Simulation summary

Crystal & Symmetry & Case & Method & Remark & Result & measured \\
\hline
SrAg2GaGe & I4mm & (100) surface, 6.7 Å film & PBEsol+D3(BJ) & - & workfunction 3.8 eV & - \\
Cr$_3$InMg$_2$S$_8$ & R-3m, #166 & vanadium substituting for Cr, 1 in 6 & PBE0-1/3 & not the ground state & calculated width of the largest electronic gap close to E$_F$ 3.419 eV; calculated highest occupied to lowest unoccupied eigenvalue gap 3.419 eV; net spin magnetic moment per cell 17 μ_B; maximum spin magnetic moment on a single atom 3.015 μ_B & - \\
SnGaIr$_2$Ba & P4/nmm, #129 & Ir$_{\mathrm{Sn}}^{×}$ defect, 30-atom cell & DFT (r2SCAN) & - & average nearest-neighbor outward relaxation at the defect site -0.203 Å; largest displacement of a host atom 0.261 Å & - \\
CaSrNF & R3m, #160 & (11-20) slab, 10.8 Å film & sX-LDA & - & ionization potential 3.0 eV & - \\
La$_2$PoH$_4$ & R-3m, #166 & - & DFT (r2SCAN) & - & a 4.146 Å; c 24.35 Å & - \\
Np & P4/nmm & - & DFT (r2SCAN) & - & a 4.570 Å; c 3.476 Å & a = 4.9, c = 3.39 Å (β (Ad), form stable at 278-540 C) \\
Ti4CoZn3 & P4/mmm & (110) surface, 8.5 Å film & DFT (PBEsol) & - & workfunction 4.3 eV & - \\
6H-PbI2 & P3m1 & sheet, 1 layer & PBE0@PBE & - & ionization potential 7.2 eV & - \\
AlPt$_4$Sc$_2$Ge & Amm2, #38 & (010) slab, 5.3 Å film & hybrid DFT (HSE06) & - & electronic DOS in a window of about ±0.2 eV centered on the Fermi energy 0.408 states/eV per atom & - \\
ordered Cd$_{0.375}$Zn$_{0.625}$S$_{0.625}$Se$_{0.375}$ & P1, #1 & v$_{\mathrm{Se}}^{×}$ defect (next to 4 Zn), 32-atom cell & HSE12s & - & calculated width of the largest electronic gap close to E$_F$ 2.049 eV; calculated highest occupied to lowest unoccupied eigenvalue gap 2.049 eV & - \\
WTi$_2$Si$_2$ & - & (101) surface slab, about 11 Å thick (on the ordered crystal's own axes), with Nb for the outermost Ti & DFT (LDA) & - & workfunction 4.2 eV & - \\
half-Heusler BiPdY & F-43m, #216 & Y$_{\mathrm{Bi}}^{×}$ defect, 24-atom cell, from the pure elements & DFT (r2SCAN) & - & formation energy E$_f$ 2.9 eV & - \\
ordered Mg$_{1.5}$Zn$_{0.5}$Au & P4/mmm, #123 & Hg$_{\mathrm{Au}}$ defect, 1 in 16 & DFT (PBEsol) & - & substitution energy E$_{sub}$ 0.7 eV & - \\
AlSiCN & P3m1, #156 & (11-20) slab, 9.3 Å film & DFT (r2SCAN) & - & calculated band gap 2.5 eV & - \\
ZnNaSO$_4$F & C2/c, #15 & P$_{\mathrm{O}}$ defect (site 2 of 2), 1 in 16 & TASK & - & net spin magnetic moment per cell 1 μ_B; maximum spin magnetic moment on a single atom 0.422 μ_B & - \\
Pt$_{12}$CuMnTa$_2$ & I4/mmm, #139 & - & DFT (PBEsol) & - & net magnetic moment μ 0.3 Bohr magnetons per atom & - \\
ZrPtSSe3 & Cm & - & r2SCAN+D3(BJ) & - & volume 23 Å3/atom & - \\
VTi$_2$Si$_3$ & Amm2, #38 & (010) slab, 9.3 Å film & HISS & - & calculated band gap 0.0 eV & - \\
InFe$_7$N$_2$ & Fm-3m, #225 & - & hybrid DFT (HSE06) & - & net magnetic moment μ 1.8 Bohr magnetons per atom & - \\
In$_2$AgAsS$_2$ & I-4m2, #119 & - & DFT (r2SCAN) & - & a 4.169 Å; c 17.87 Å & - \\
PtHfSi & Pnma, #62 & Bi$_{\mathrm{Hf}}$ defect, 1 in 8 & DFT (PBEsol) & - & calculated highest occupied to lowest unoccupied eigenvalue gap 0.000 eV & - \\
ZnPtSrBa & R3m, #160 & Ba$_{\mathrm{Sr}}^{×}$ defect, 28-atom cell, from the pure elements & DFT (LDA) & doubtful: it includes the strain energy of another functional's geometry & formation energy E$_f$ 0.0 eV & - \\
MgCaK$_2$As$_2$ & P-4m2, #115 & Se$_{\mathrm{As}}$ defect, 1 in 8 & MACE-MPA-0 (machine-learned potential) & - & substitution energy E$_{sub}$ -1.0 eV & - \\
Rh$_3$TbB$_2$ & P6/mmm, #191 & C$_{\mathrm{B}}$ defect, 1 in 12 & DFT (PBEsol) & - & substitution energy E$_{sub}$ 1.8 eV & - \\